Simulation summary

Calculations on C₁₉H₁₈FNO (P2₁, #4) with r²SCAN+rVV10 yield a mean electron effective mass of 21.00 m_e.
With r2SCAN meta-GGA, we obtain for Ba3Ir2H12 (P-3m1) a shear modulus of 16.6 GPa, a Young's modulus of 43.2 GPa, a Poisson ratio of 0.30, a density of 5.81 g/cm³, a hydrostatic bulk modulus of 36.6 GPa and a universal anisotropy index of 0.52.
With r2SCAN meta-GGA, we obtain for CaAu₁₁Ge (C2/m, #12) a states at the Fermi level of 0.29 per eV per atom.
Calculations on BaBS3 (P1) with HSE06 hybrid DFT yield a computed band gap of 2.50 eV.